DFT results

| crystal | symmetry | theory | ε2^inter(0.5 eV) | ε2^inter(0.75 eV) | ε2^inter(1 eV) | ε2^inter(1.25 eV) | ε2^inter(1.5 eV) | ε2^inter(2 eV) |
|---|---|---|---|---|---|---|---|---|
| Au2ThSi2 | I4/mmm | r2SCAN meta-GGA | 26 | 26 | 32 | 25 | 21 | 23 |